Calculated properties

- CrGe3 in Pmma: r²SCAN calculated bandgap energy 0.00 eV
- PdGeAs2 in Pbcn, orthorhombic: r²SCAN+rVV10 formation enthalpy -0.23 eV atom⁻¹
- AgPdF3 in R-3c, rhombohedral: r²SCAN formation enthalpy -1.33 eV atom⁻¹
- BiGaO3 in P63/mmc, hexagonal: r²SCAN formation enthalpy -1.54 eV atom⁻¹
- Nb4Fe2Ge in Cmmm, orthorhombic, double counting: fixed, bands: r2scan, kelvin: 600: r²SCAN+DMFT at 600 K with a fixed double counting, paramagnetic PM-state E_gap (DMFT) 0.0 eV, largest long-lived local moment along one axis in paramagnetic DMFT 0.80 μB, maximum DMFT instantaneous local moment √⟨m_z²⟩ 1.92 μB
- YCoMnO5 in C2/c, monoclinic: r²SCAN+U max. atomic moment 2.79 μB, magnetization 0.13 T, E(lowest non-FM order) − E(FM) -66 meV per magnetic atom
- W3SiN5 in P321, trigonal: r²SCAN theoretical density 11.10 g/cm3, energy relative to competing phases 40 meV/atom, crystal binding energy relative to isolated atoms 6.54 eV atom⁻¹, electronic density of states at the Fermi level N(E_F) 0.10 per eV per atom
- Zr3C in P3m1, trigonal: r²SCAN total magnetic moment per atom 0.00 μB/atom
- MgZrV2Ge2 in I4mm, tetragonal: GGA-PBEsol formation enthalpy -0.39 eV atom⁻¹
- Cs2SrSnI6 in P21/c, monoclinic: r²SCAN calculated E_g (direct) 3.10 eV
- BiAl3Te6 in P-31m, trigonal: r²SCAN+rVV10 total magnetic moment per atom 0.00 μB/atom
- ScWP2 in P4/nmm: the learned potential PET-MAD, at its own relaxed structure and not DFT's V_0 (MLIP-relaxed structure) 20.28 Å3/atom, ML-potential energy of formation for structures optimised with the same potential -0.698 eV atom⁻¹, ML-potential decomposition energy (negative if stable, all structures relaxed with the same potential) 357 meV/atom
- SmMoMnGe2 in P4/nmm, tetragonal, (104) surface: r²SCAN surface energy γ 1.29 J m-2
- BiMnO4 in I41/amd, tetragonal: r²SCAN theoretical density 6.50 g/cm3, energy relative to competing phases 109 meV/atom, crystal binding energy relative to isolated atoms 4.30 eV atom⁻¹
- SnMoO4 in C2/c: r²SCAN total magnetic moment per atom 0.00 μB/atom
- Pt2WO5 in Cm, monoclinic: r²SCAN theoretical density 9.91 g/cm3, energy relative to competing phases 103 meV/atom, crystal binding energy relative to isolated atoms 5.50 eV atom⁻¹, electronic density of states at the Fermi level N(E_F) 0.24 per eV per atom
- LuCuO3 in Pnma, orthorhombic: r²SCAN+U, quasi-harmonic to first order r2SCAN+U mean linear CTE at room temperature 8.8 10⁻⁶/K, mean α_L (r²SCAN+U, 300–1000 K) 10.0 10⁻⁶/K, average Grüneisen parameter at room temperature (r2SCAN+U) 1.26, (∂p/∂T)_V (300 K, r2SCAN+U) 3.72 MPa/K, axial thermal expansivity α_a at room temperature using r2SCAN with a Hubbard U correction 3.4 10⁻⁶/K, coefficient of linear thermal expansion in the b direction at room temperature calculated with r2SCAN+U 12.2 10⁻⁶/K
- Sm5Co7BH9 in P4/nmm, tetragonal: r²SCAN (remark: 4f moments left out; the magnetic order is undecided) max. atomic moment 2.10 μB, magnetization 0.52 T, magnitude of the spin polarization at the Fermi level 46 %, E(lowest non-FM order) − E(FM) 0.0 meV per magnetic atom
- Li4Lu7HfTa4O23N in P1, triclinic: an optimally tuned hybrid with spin-orbit coupling calculated bandgap energy 5.68 eV
- Y2MgCo5Ni4 in R3m: r²SCAN formation enthalpy -0.19 eV atom⁻¹
- BaMnIn3 in Pm-3m, cubic: r²SCAN total magnetic moment per atom 0.00 μB/atom
- Co2PdS4 in R3m: GGA-PBEsol atomic volume 14.9 Å3/atom
- Ba2La2NbAs5 in I4/mmm: r²SCAN total magnetic moment per atom 0.00 μB/atom
- Zr2S5 in P21/m, monoclinic: r²SCAN+rVV10 total magnetic moment per atom 0.00 μB/atom